Calculated properties

* TiSi$_2$C$_3$ in I-4m2, no. 119, neutral C on the Si site, 54-atom cell, μ$_i$ = μ$_i$(pure element): optB88-vdW (remark: doubtful: it includes the strain energy of another functional's geometry) E$_{form}$ 3.72 eV
* Sc$_4$Ir$_7$Si$_6$ in Im-3m, no. 229, neutral vacant Si site, 34-atom cell, μ$_i$ = μ$_i$(pure element): DFT (r2SCAN) E$_{form}$ 3.68 eV
* NbCo$_2$Al in P4/mmm, no. 123, neutral Al on the Co site, 32-atom cell, μ$_i$ = μ$_i$(pure element): PET-OMat-S (machine-learned potential) E$_{form}$ 0.43 eV
* InGaZnO$_4$ (indium gallium zinc oxide) in R3m, no. 160, neutral vacant In site, 28-atom cell, μ$_i$ = μ$_i$(pure element): PBE+D3 (remark: doubtful: it includes the strain energy of another functional's geometry) E$_{form}$ 8.80 eV